{"compound": "gas-phase dissociation La(OMe)3 → La(OMe)2 + OCH3", "method": "ωB97M-V//ωB97X-D3(BJ)", "remark": "not checked against measurements", "bond dissociation energy at 0 K [eV]": 4.66}
{"compound": "the gas-phase dissociation RhFCl2 → RhCl2 + F", "method": "B2GP-PLYP-D3(BJ)//ωB97X-D3(BJ)", "remark": "not checked against measurements", "bond dissociation energy at 0 K [eV]": 2.91}